Simulation summary

## MgHg2Zn3S6 [Cm]
HSE06@PBE results
calculated smallest direct gap: 1.960 eV

## tetragonal Ag2CuGeSe4 [I-4]
r2SCAN meta-GGA results
formation energy: -0.2 eV/atom

## tetragonal La2Pd4Al3Si [P-4m2]
HSE06 hybrid DFT results
remark: doubtful
density of states within about 0.2 eV of the Fermi level: 0.484 states/eV per atom

## Hf2Cu2AlSiAs2 [P-4m2]
PET-OMat-S (machine-learned potential) results
formation energy: -0.5 eV/atom

## orthorhombic V4O9 [Pnma], +1.5% strain applied along the [010] axis
TM results
spin polarisation near the Fermi level: 80.49 %
largest spin moment on one atom: 1.109 μB

## monoclinic In2AlP2As [Cm]
r2SCAN meta-GGA results
longitudinal speed of sound in a polycrystal: 5.231 km/s
transverse speed of sound in a polycrystal: 2.907 km/s
elastic Debye temperature: 331.2 K

## Pb4GeS2Se3 [R-3m], -1.5% biaxial strain in the (11-20) plane
DFT (PBEsol) results
energy relative to the unstrained cell: 4.212 meV/atom
mean in-plane stress, positive in tension: -1.776 GPa

## Ni2GeS4 [Fd-3m], -3% biaxial strain in the (001) plane
optB88-vdW results
density of states within about 0.4 eV of the Fermi level: 0.668 states/eV per atom

## monoclinic Pt3Pd4Sn [C2/m]
r2SCAN+rVV10 results
density of states within about 0.2 eV of the Fermi level: 0.950 states/eV per atom

## cubic Ti3Cu [Pm-3m]
LAK results
remark: doubtful: it includes the strain energy of another functional's geometry
formation energy: 0.1 eV/atom

## rhombohedral Ga2Al2N3P [R3m]
PET-MAD-S 1.6 (machine-learned potential) results
formation energy: -0.8 eV/atom

## rhombohedral Mg7S5Se2 [R-3m], under biaxial strain of -0.8% in the (0001) plane
HSE06 hybrid DFT results
strain normal to the (0001) plane: 0.429 %

## CH3Br [P21/c]
HSEsol results
electron effective mass: 1.34 m_e

## C10H4Cl5NO2S [P-1], -1% uniaxial strain along [001]
r2SCAN+D3(BJ) results
lowest optical phonon at the zone centre (negative if imaginary): 32.27 cm⁻¹

## Ag7Bi3 [C2/m]
vdW-DF2 results
remark: doubtful: it includes the strain energy of another functional's geometry
formation energy: 0.2 eV/atom

## cubic WNi7 [Fm-3m]
PBEsol+SOC results
magnetic moment: 0.1 μB/atom

## trigonal Ga2NSb [P3m1], at a pressure of 10 GPa
TPSS results
volume: 17 Å³/atom

## trigonal U2N2S [P-3m1]
DFT (PBEsol) results
remark: doubtful
density: 11.52 g/cm³

## Ga2Te5 [Cmc21], -0.8% uniaxial strain along [100]
HSE06+D3 results
lattice constant a: 4.115 Å
lattice constant b: 16.21 Å
lattice constant c: 13.62 Å
density: 5.684 g/cm³
mean distance to the nearest neighbour: 2.657 Å
shortest distance from Ga to its first shell of neighbours: 2.567 Å
observed: unstrained Ga2Te5 (tetragonal, I4/m): density 5.85 g/cm³ (single crystal, directly measured density)

## hexagonal VTe2 [P-6m2], constrained to the MoTe2 lattice
PBEsol+DMFT results
largest lasting moment of a d shell in the paramagnet: 0.791 μB
largest instantaneous moment of a d shell: 2.010 μB
mass enhancement of the quasiparticles: 1.815

## trigonal MgLaNi2Sb2 [P-3m1], constrained to the MgLaNi2As2 lattice
HSE06 hybrid DFT results
density of states within about 0.2 eV of the Fermi level: 0.321 states/eV per atom

## CaAg6Ge2 [P4/mmm], +1% biaxial strain in the (001) plane
HSE06 hybrid DFT results
density of states within about 0.2 eV of the Fermi level: 0.229 states/eV per atom
energy relative to the unstrained cell: 1.083 meV/atom
mean in-plane stress, positive in tension: 0.782 GPa

## orthorhombic Mn2Co3Sn [Cmmm]
optPBE-vdW results
calculated band gap: 0.0 eV

## tetragonal LaTi2B2 [I4/mmm]
DFT-LDA results
density of states within about 0.2 eV of the Fermi level: 0.778 states/eV per atom